Calculated properties

Formula, Symmetry, System, Method, Surface formation energy [J/m²]
(110) TaWMo2 surface, "P4/mmm, no. 123", 9.0 Å film, PBEsol, 3.20